Simulation summary

Compound; Symmetry; System; experiment; Method; Remark; Result
Ni4RhSc; No. 216; Va_Sc[0] center, 24-site supercell, all Δμ = 0 relative to the elemental phases; -; HSE; doubtful: it includes the strain energy of another functional's geometry; defect formation energy 3.17 eV
GePt2SrZn(100); No. 119; film thickness 8.7 Å; -; r²SCAN; -; surface energy 1.01 J/m2
B2BaIrRh; No. 119; H_i[0] center, supercell of 25 atoms; -; r2SCAN-L; -; density of states within about 0.4 eV of the Fermi level 0.287 states/eV per atom
FeTi4Zn(110); No. 123; film thickness 10.4 Å; -; HISS; -; calculated band gap 0.00 eV
TaW2Mo; F-43m; -; -; r²SCAN; -; energy of formation -0.11 eV/atom
Al3NiPtRh; No. 99; Al_Pt[0] center, 24-site supercell, all Δμ = 0 relative to the elemental phases; -; MACE-MPA-0 (machine-learned potential); -; defect formation energy 2.16 eV
rock-salt YN; Fm-3m; -; band gap 1.5 eV; HISS; -; "calculated widest gap near the Fermi level 1.632 eV; calculated gap between filled and empty levels 1.632 eV"
Ga2NbO8P; No. 81; -; -; r²SCAN; doubtful; hole mass (harmonic mean over directions) 5.305 m_e